According to r2SCAN, MoAl5 (space group P6322) has an average Bader volume per Mo atom of 25.3 Å^3 and an average Bader volume per Al atom of 13.1 Å^3.
According to r2SCAN, Dy5Rh2O12 (space group C2/m) has an atomic volume of 13.0 Å3/atom.
At the r²SCAN+U level, SrMgNi(PO4)2 (space group P-1) shows an energy offset ΔE to the next same-spin valence band of 0.05 eV.
According to r2SCAN, Ni8Sn2Sb (space group Immm) has a Fermi-level DOS including spin-orbit effects of 0.62 per eV per atom.